DFT results

Formula	Case	Functional	Remark	Result
bare W(110)	reaction OH* → O* + H* (ligand's decomposition on a metal; following H2O → OH* + H), 1.13 nm² cell	r2SCAN+rVV10	-	Bader partial charge of the reacting oxygen atom at the transition state -1.17 e; Bader partial charge of the reacting hydrogen atom at the transition state 0.30 e
Ga<sub>2</sub>O<sub>3</sub>(010) (β phase) with a fluorinated surface of 2.9 terminal and 8.7 bridging F per square nanometre	etch step *GaF2 + HCl(g) → *GaF2-Cl + H (on 1 O) (HCl splitting its H-Cl bond), at a site with one Ga that starts bonded to F at 1.75, F at 1.99, O at 1.87, O at 1.87 and O at 2.05 Å, 1.37 nm² cell	r2SCAN+rVV10	the surface is metastable, as it has a lower form; charges from the smooth valence density	Bader effective charge of the reacting O atom at the reaction's saddle point -1.25 e; Bader effective charge of the reacting Ga atom at the reaction's saddle point 2.01 e; Bader effective charge of the reacting Cl atom at the reaction's saddle point -0.45 e; Bader effective charge of the reacting H atom at the reaction's saddle point 0.47 e